Calculated properties

When Hf on Zr's site next to N on O's site in monoclinic ZrO2 (space group P21/c) (charge 0, spin 1/2, on the O site with 3 Zr at a mean 2.09 Å, about C1 symmetry, nucleus: O with 3 Zr at 2.05 to 2.15 Å, 2.83 Å from the atom with the most spin) is calculated with HSE06 (remark: this charge is never the stable one), the smallest-magnitude principal value of the ¹⁷O hyperfine tensor is -1.29 MHz, the intermediate-magnitude principal value of the ¹⁷O hyperfine tensor is -1.51 MHz, the ¹⁷O A-tensor eigenvalue of largest magnitude is -13.5 MHz and the core-polarization contribution to the ¹⁷O isotropic hyperfine coupling constant is 3.23 MHz. We ran HSE06 on an iron–zinc defect pair (Fe(Ga)–Zn(Ga)) in β-Ga2O3 (charge +2, spin 3, on the Ga site with 4 O at a mean 1.84 Å and the Ga site with 6 O at a mean 2.00 Å, about C1 symmetry, nucleus: O with 2 Ga at 1.90 to 2.03 Å and 1 Zn at 1.98 Å, 3.63 Å from the atom with the most spin) (remark: the ground state is unsure) and found that its smallest-magnitude principal value of the ¹⁷O hyperfine tensor is 4.64 MHz, its intermediate-magnitude principal value of the ¹⁷O hyperfine tensor is 4.76 MHz, its ¹⁷O A-tensor eigenvalue of largest magnitude is -47.8 MHz and its core-polarization contribution to the ¹⁷O isotropic hyperfine coupling constant is 15.0 MHz. When a hafnium–vacancy defect pair (Hf(La)–V(O)) in hexagonal La2O3 (charge -2, spin 3/2, on the O site with 4 La at a mean 2.39 Å, about C3v symmetry, nucleus: O with 5 La at 2.42 to 2.80 Å, 5.28 Å from the atom with the most spin, mean of 3 alike) is calculated with HSE06 (remark: the ground state is unsure), the smallest-magnitude principal value of the ¹⁷O hyperfine tensor is 0.83 MHz, the intermediate-magnitude principal value of the ¹⁷O hyperfine tensor is 0.91 MHz, the ¹⁷O A-tensor eigenvalue of largest magnitude is 1.33 MHz and the core-polarization contribution to the ¹⁷O isotropic hyperfine coupling constant is -0.17 MHz. When a calcium–zinc defect pair (Ca(Al)–Zn(Al)) in sapphire (Al2O3) (charge -1, spin 1/2, about C1 symmetry, nucleus: O with 2 Al at 1.84 to 1.90 Å, 1 Zn at 2.04 Å and 1 Ca at 2.12 Å, 2.2 Å from the atom with the most spin) is calculated with HSE06, the smallest-magnitude principal value of the ¹⁷O hyperfine tensor is 0.39 MHz, the intermediate-magnitude principal value of the ¹⁷O hyperfine tensor is -0.56 MHz, the ¹⁷O A-tensor eigenvalue of largest magnitude is -211 MHz and the core-polarization contribution to the ¹⁷O isotropic hyperfine coupling constant is 58.8 MHz. We ran HSE06 on a tantalum–yttrium defect pair (Ta(Hf)–Y(Hf)) in orthorhombic HfO2 (space group Pca21, #29) (charge +1, spin 1/2, about C1 symmetry, nucleus: O with 3 Hf at 2.05 to 2.28 Å, 2.38 Å from the atom with the most spin) (remark: the electron may be partly the host's own) and found that its smallest-magnitude principal value of the ¹⁷O hyperfine tensor is 6.35 MHz, its intermediate-magnitude principal value of the ¹⁷O hyperfine tensor is 7.12 MHz, its ¹⁷O A-tensor eigenvalue of largest magnitude is -121 MHz and its core-polarization contribution to the ¹⁷O isotropic hyperfine coupling constant is 36.4 MHz. We ran HSE06 on an aluminum–scandium defect pair (Al(Hf)–Sc(Hf)) in ordered Hf0.5Zr0.5O2 (space group Pc, #7) (polar orthorhombic phase, Hf and Zr in alternate (001) planes, charge -1, spin 1/2, about C1 symmetry, nucleus: O with 1 Al at 1.91 Å, 1 Zr at 2.33 Å and 1 Sc at 2.58 Å, with the most spin) (remark: this charge is never the stable one) and found that its smallest-magnitude principal value of the ¹⁷O hyperfine tensor is 69.4 MHz, its intermediate-magnitude principal value of the ¹⁷O hyperfine tensor is 69.6 MHz, its ¹⁷O A-tensor eigenvalue of largest magnitude is -283 MHz and its core-polarization contribution to the ¹⁷O isotropic hyperfine coupling constant is 101 MHz. We ran HSE06 on a nitrogen–sodium defect pair (N(O)–Na(Mg)) in B1 MgO (charge +3, spin 1/2, about C1 symmetry, nucleus: O with 6 Mg at 1.88 to 2.21 Å, 3.13 Å from the atom with the most spin) and found that its smallest-magnitude principal value of the ¹⁷O hyperfine tensor is 0.05 MHz, its intermediate-magnitude principal value of the ¹⁷O hyperfine tensor is -0.18 MHz, its ¹⁷O A-tensor eigenvalue of largest magnitude is -3.17 MHz and its core-polarization contribution to the ¹⁷O isotropic hyperfine coupling constant is 0.59 MHz. When a lanthanum–lanthanum defect pair (La(Zr)–La(Zr)) in zircon (ZrSiO4) (charge +2, spin 2, about C2 symmetry, nucleus: O with 1 Si at 1.65 Å and 1 Zr at 2.12 Å, with the most spin, mean of 2 alike) is calculated with HSE06 (remark: the defect's images may have set the spin's place), the smallest-magnitude principal value of the ¹⁷O hyperfine tensor is 11.4 MHz, the intermediate-magnitude principal value of the ¹⁷O hyperfine tensor is 11.7 MHz, the ¹⁷O A-tensor eigenvalue of largest magnitude is -60.6 MHz and the core-polarization contribution to the ¹⁷O isotropic hyperfine coupling constant is 20.4 MHz. We ran HSE06 on Mg on Si's site next to Mg on Si's site in alpha-quartz SiO2 (space group P3221) (charge -1, spin 1/2, about C1 symmetry, nucleus: O with 1 Si at 1.56 Å and 1 Mg at 1.88 Å, 2.49 Å from the atom with the most spin) and found that its smallest-magnitude principal value of the ¹⁷O hyperfine tensor is -7.87 MHz, its intermediate-magnitude principal value of the ¹⁷O hyperfine tensor is -8.36 MHz, its ¹⁷O A-tensor eigenvalue of largest magnitude is -26.2 MHz and its core-polarization contribution to the ¹⁷O isotropic hyperfine coupling constant is 4.61 MHz. When S on O's site in alpha-quartz GeO2 (space group P3121) (charge +1, spin 1/2, about C1 symmetry, nucleus: O with 2 Ge at 1.75 to 1.76 Å, 2.94 Å from the atom with the most spin) is calculated with HSE06 (remark: a lower, rearranged state exists), the smallest-magnitude principal value of the ¹⁷O hyperfine tensor is -16.5 MHz, the intermediate-magnitude principal value of the ¹⁷O hyperfine tensor is -16.5 MHz, the ¹⁷O A-tensor eigenvalue of largest magnitude is -34.8 MHz and the core-polarization contribution to the ¹⁷O isotropic hyperfine coupling constant is 4.63 MHz. We ran HSE06 on Ca on Y's site next to a vacancy of O in cubic Y2O3 (space group Ia-3) (charge 0, spin 1/2, on the Y site with 6 O at a mean 2.28 Å, about C1 symmetry, nucleus: O with 4 Y at 2.23 to 2.30 Å, 2.23 Å from the atom with the most spin) and found that its smallest-magnitude principal value of the ¹⁷O hyperfine tensor is -6.43 MHz, its intermediate-magnitude principal value of the ¹⁷O hyperfine tensor is -6.47 MHz, its ¹⁷O A-tensor eigenvalue of largest magnitude is -11.3 MHz and its core-polarization contribution to the ¹⁷O isotropic hyperfine coupling constant is 1.18 MHz. We ran HSE06 on an iron-on-hafnium substitution (Fe(Hf)) in zircon-type HfSiO4 (charge -2, spin 2, about D2d symmetry, nucleus: O with 1 Si at 1.63 Å and 2 Hf at 2.08 to 2.32 Å, 4.56 Å from the atom with the most spin, mean of 4 alike) and found that its smallest-magnitude principal value of the ¹⁷O hyperfine tensor is -0.28 MHz, its intermediate-magnitude principal value of the ¹⁷O hyperfine tensor is -0.30 MHz, its ¹⁷O A-tensor eigenvalue of largest magnitude is -0.77 MHz and its core-polarization contribution to the ¹⁷O isotropic hyperfine coupling constant is 0.03 MHz. We ran HSE06 on a sodium–scandium defect pair (Na(Sr)–Sc(Ti)) in tetragonal SrTiO3 (charge -1, spin 1/2, about C1 symmetry, nucleus: O with 2 Ti at 2.05 to 2.07 Å, 1 Na at 2.74 Å and 2 Sr at 2.74 to 2.81 Å, with the most spin) (remark: this charge is never the stable one; some of the distortion may be the host's own) and found that its smallest-magnitude principal value of the ¹⁷O hyperfine tensor is 66.7 MHz, its intermediate-magnitude principal value of the ¹⁷O hyperfine tensor is 67.1 MHz, its ¹⁷O A-tensor eigenvalue of largest magnitude is -261 MHz and its core-polarization contribution to the ¹⁷O isotropic hyperfine coupling constant is 94.5 MHz. When N on O's site next to Sn on In's site in bixbyite In2O3 (space group Ia-3) (charge +1, spin 1/2, on the In site with 6 O at a mean 2.18 Å, about C1 symmetry, nucleus: O with 1 Sn at 2.11 Å and 3 In at 2.21 to 2.29 Å, 2.82 Å from the atom with the most spin) is calculated with HSE06, the smallest-magnitude principal value of the ¹⁷O hyperfine tensor is -1.16 MHz, the intermediate-magnitude principal value of the ¹⁷O hyperfine tensor is -1.77 MHz, the ¹⁷O A-tensor eigenvalue of largest magnitude is -24.0 MHz and the core-polarization contribution to the ¹⁷O isotropic hyperfine coupling constant is 5.96 MHz.